ωB97M-V/SMD//B3LYP-D4 run on HF-induced Ge–H bond rupture in GeH3-H in aqueous media, 3 additional explicit water molecules, 1 M etchant, direct pathway without adduct formation (remark: this method missed its lab check; ωB97M-V's barriers for Ge and SiGe are far above those from measured etch rates) finished: gas-phase ΔE_el part of the activation Gibbs energy at 25 °C = 129.8 kJ/mol, implicit solvation contribution to the free energy barrier at 25 °C = -26.5 kJ/mol, ΔZPE‡ at 25 °C = -0.9 kJ/mol, ΔH‡_thermal (25 °C, excl. ZPE) = -0.9 kJ/mol, entropic barrier −TΔS‡ at 25 °C = 40.9 kJ/mol
ωB97M-V/SMD//B3LYP-D4 run on cleavage of the Ge–Si bond by aqueous HF2⁻ in the Ge(SiH3)(OH)2-SiH3 cluster model of SiGe, plus 2 explicit H2O, etchant conc. 1 M, proceeding associatively (remark: this method missed its lab check; ωB97M-V's barriers for Ge and SiGe are far above those from measured etch rates) finished: gas-phase ΔE_el part of the activation Gibbs energy at 25 °C = 12.1 kJ/mol, implicit solvation contribution to the free energy barrier at 25 °C = 73.5 kJ/mol, ΔZPE‡ at 25 °C = 1.2 kJ/mol, ΔH‡_thermal (25 °C, excl. ZPE) = 3.6 kJ/mol, entropic barrier −TΔS‡ at 25 °C = 41.6 kJ/mol
ωB97M-V/SMD//B3LYP-D4 run on Si-H bond oxidation by aqueous peracetic acid (Si cluster model Si(SiH3)(OH)2-H), 3 additional explicit water molecules, 1 M etchant, stepwise oxidation (remark: this method missed its lab check) finished: gas-phase ΔE_el part of the activation Gibbs energy at 25 °C = 44.1 kJ/mol, implicit solvation contribution to the free energy barrier at 25 °C = -2.9 kJ/mol, ΔZPE‡ at 25 °C = 5.3 kJ/mol, ΔH‡_thermal (25 °C, excl. ZPE) = -2.7 kJ/mol, entropic barrier −TΔS‡ at 25 °C = 59.3 kJ/mol
ωB97M-V/SMD//B3LYP-D4 run on aqueous-phase reaction of OH⁻ with Si(SiH3)2F-SiH3 (Si cluster model) that breaks the Si-Si bond, plus 3 explicit H2O, etchant conc. 1 M, proceeding associatively (remark: this method missed its lab check; rough, as its top isn't a saddle) finished: gas-phase ΔE_el part of the activation Gibbs energy at 25 °C = 15.5 kJ/mol, implicit solvation contribution to the free energy barrier at 25 °C = 14.0 kJ/mol, ΔZPE‡ at 25 °C = -4.9 kJ/mol, ΔH‡_thermal (25 °C, excl. ZPE) = -2.3 kJ/mol, entropic barrier −TΔS‡ at 25 °C = 4.0 kJ/mol
ωB97M-V/SMD//B3LYP-D4 run on aqueous-phase reaction of OH⁻ with GeH(GeH3)(OH)-GeH3 (Ge cluster model) that breaks the Ge-Ge bond, plus 3 explicit H2O, etchant conc. 1 M, proceeding associatively (remark: this method missed its lab check; ωB97M-V's barriers for Ge and SiGe are far above those from measured etch rates) finished: gas-phase ΔE_el part of the activation Gibbs energy at 25 °C = -47.0 kJ/mol, implicit solvation contribution to the free energy barrier at 25 °C = 76.3 kJ/mol, ΔZPE‡ at 25 °C = -2.9 kJ/mol, ΔH‡_thermal (25 °C, excl. ZPE) = -0.7 kJ/mol, entropic barrier −TΔS‡ at 25 °C = 53.2 kJ/mol
ωB97M-V/SMD//B3LYP-D4 run on Ge–H cleavage of GeH3-H by F⁻ (in water), 3 additional explicit water molecules, 1 M etchant, direct pathway without adduct formation (remark: this method missed its lab check; ωB97M-V's barriers for Ge and SiGe are far above those from measured etch rates) finished: gas-phase ΔE_el part of the activation Gibbs energy at 25 °C = 82.7 kJ/mol, implicit solvation contribution to the free energy barrier at 25 °C = 46.2 kJ/mol, ΔZPE‡ at 25 °C = -1.5 kJ/mol, ΔH‡_thermal (25 °C, excl. ZPE) = -1.3 kJ/mol, entropic barrier −TΔS‡ at 25 °C = 44.5 kJ/mol
ωB97M-V/SMD//B3LYP-D4 run on the aqueous cleavage of the Si-H bond of Si(GeH3)2(SiH3)-H (a cluster model of SiGe) by HF, 3 further explicit waters, etchant at 1 mol/L, associative path (remark: this method missed its lab check) finished: gas-phase ΔE_el part of the activation Gibbs energy at 25 °C = 82.5 kJ/mol, implicit solvation contribution to the free energy barrier at 25 °C = -32.6 kJ/mol, ΔZPE‡ at 25 °C = -7.7 kJ/mol, ΔH‡_thermal (25 °C, excl. ZPE) = 3.3 kJ/mol, entropic barrier −TΔS‡ at 25 °C = 44.1 kJ/mol
ωB97M-V/SMD//B3LYP-D4 run on Si–N bond-breaking reaction between HF and Si(OH)2-NH in the Si3N4 model ring Si(OH)2NH(SiH2NH)3 under aqueous conditions, plus 3 explicit H2O, etchant conc. 1 M, proceeding associatively (remark: this method missed its lab check; ωB97M-V's Si-N barriers are far below those from measured etch rates) finished: gas-phase ΔE_el part of the activation Gibbs energy at 25 °C = 5.0 kJ/mol, implicit solvation contribution to the free energy barrier at 25 °C = -20.2 kJ/mol, ΔZPE‡ at 25 °C = 12.3 kJ/mol, ΔH‡_thermal (25 °C, excl. ZPE) = 1.5 kJ/mol, entropic barrier −TΔS‡ at 25 °C = 46.4 kJ/mol
ωB97M-V/SMD//B3LYP-D4 run on titanium silicate model compound Si(OH)3-OTi(OH)3 undergoing Si–O cleavage by OH⁻ in aqueous medium, plus 3 explicit H2O, etchant conc. 1 M, proceeding associatively (remark: this method missed its lab check; the metal has fewer neighbors than in many solids, so may react far more easily than its film; the metal may hold too few waters; forms with a further bridge, which can be much lower, were left out) finished: gas-phase ΔE_el part of the activation Gibbs energy at 25 °C = 100.5 kJ/mol, implicit solvation contribution to the free energy barrier at 25 °C = -14.2 kJ/mol, ΔZPE‡ at 25 °C = -8.0 kJ/mol, ΔH‡_thermal (25 °C, excl. ZPE) = -4.2 kJ/mol, entropic barrier −TΔS‡ at 25 °C = 7.6 kJ/mol
ωB97M-V/SMD//B3LYP-D4 run on splitting of the Ge-Ge bond by aqueous F⁻ in the Ge(OH)3-GeH3 cluster representing germanium, plus 3 explicit H2O, etchant conc. 1 M, proceeding associatively (remark: this method missed its lab check; ωB97M-V's barriers for Ge and SiGe are far above those from measured etch rates) finished: gas-phase ΔE_el part of the activation Gibbs energy at 25 °C = -75.2 kJ/mol, implicit solvation contribution to the free energy barrier at 25 °C = 145.2 kJ/mol, ΔZPE‡ at 25 °C = -1.2 kJ/mol, ΔH‡_thermal (25 °C, excl. ZPE) = -5.7 kJ/mol, entropic barrier −TΔS‡ at 25 °C = 68.0 kJ/mol
ωB97M-V/SMD//B3LYP-D4 run on the aqueous cleavage of the Ge-Si bond of Ge(OSiH3)2(SiH3)-SiH3 (a cluster model of SiGe under its native oxide) by HF2⁻, 3 further explicit waters, etchant at 1 mol/L, associative path (remark: this method missed its lab check; rough, as its top isn't a saddle; ωB97M-V's barriers for Ge and SiGe are far above those from measured etch rates) finished: gas-phase ΔE_el part of the activation Gibbs energy at 25 °C = 18.7 kJ/mol, implicit solvation contribution to the free energy barrier at 25 °C = 62.9 kJ/mol, ΔZPE‡ at 25 °C = 4.4 kJ/mol, ΔH‡_thermal (25 °C, excl. ZPE) = 0.2 kJ/mol, entropic barrier −TΔS‡ at 25 °C = 55.7 kJ/mol
ωB97M-V/SMD//B3LYP-D4 run on Ge-Si bond breaking by HCl(aq) in SiGe modeled as a Ge(SiH3)(OH)2-SiH3 cluster, adduct-free direct pathway, 1 M etchant as a preformed complex, 3 added explicit waters (remark: this method missed its lab check; ωB97M-V's barriers for Ge and SiGe are far above those from measured etch rates) finished: gas-phase ΔE_el part of the activation Gibbs energy at 25 °C = 158.3 kJ/mol, implicit solvation contribution to the free energy barrier at 25 °C = -5.1 kJ/mol, ΔZPE‡ at 25 °C = -6.5 kJ/mol, ΔH‡_thermal (25 °C, excl. ZPE) = -5.2 kJ/mol, entropic barrier −TΔS‡ at 25 °C = 10.3 kJ/mol
ωB97M-V/SMD//B3LYP-D4 run on Ge-O bond breaking by H3PO4(aq) in GeO2 modeled as a GeCl3-OGeH3 cluster, plus 3 explicit H2O, etchant conc. 1 M, proceeding associatively (remark: this method missed its lab check) finished: gas-phase ΔE_el part of the activation Gibbs energy at 25 °C = -44.0 kJ/mol, implicit solvation contribution to the free energy barrier at 25 °C = 27.8 kJ/mol, ΔZPE‡ at 25 °C = 9.3 kJ/mol, ΔH‡_thermal (25 °C, excl. ZPE) = -3.1 kJ/mol, entropic barrier −TΔS‡ at 25 °C = 67.8 kJ/mol
ωB97M-V/SMD//B3LYP-D4 run on aqueous cleavage of the Si-O bond of Si(OH)3-OH by HF2⁻ with NH4⁺, associative reaction path, 1 M etchant as a preformed complex, 3 added explicit waters (remark: this method missed its lab check) finished: gas-phase ΔE_el part of the activation Gibbs energy at 25 °C = -31.4 kJ/mol, implicit solvation contribution to the free energy barrier at 25 °C = 16.1 kJ/mol, ΔZPE‡ at 25 °C = 9.5 kJ/mol, ΔH‡_thermal (25 °C, excl. ZPE) = -3.4 kJ/mol, entropic barrier −TΔS‡ at 25 °C = 57.6 kJ/mol
ωB97M-V/SMD//B3LYP-D4 run on aqueous-phase reaction of OH⁻ with SiH2(OH)-SiH2F (Si cluster model) that breaks the Si-Si bond, plus 3 explicit H2O, etchant conc. 1 M, proceeding associatively (remark: this method missed its lab check) finished: gas-phase ΔE_el part of the activation Gibbs energy at 25 °C = 31.6 kJ/mol, implicit solvation contribution to the free energy barrier at 25 °C = 7.9 kJ/mol, ΔZPE‡ at 25 °C = -1.1 kJ/mol, ΔH‡_thermal (25 °C, excl. ZPE) = -4.0 kJ/mol, entropic barrier −TΔS‡ at 25 °C = 9.1 kJ/mol
ωB97M-V/SMD//B3LYP-D4 run on Si(GeH3)(OH)2-GeH3 + H2O2 reaction in water (Si–Ge bond oxidation, cluster model of SiGe), 3 additional explicit water molecules, 1 M etchant, stepwise oxidation (remark: this method missed its lab check; ωB97M-V's barriers for Ge and SiGe are far above those from measured etch rates) finished: gas-phase ΔE_el part of the activation Gibbs energy at 25 °C = -19.8 kJ/mol, implicit solvation contribution to the free energy barrier at 25 °C = 55.1 kJ/mol, ΔZPE‡ at 25 °C = 4.5 kJ/mol, ΔH‡_thermal (25 °C, excl. ZPE) = -4.6 kJ/mol, entropic barrier −TΔS‡ at 25 °C = 64.1 kJ/mol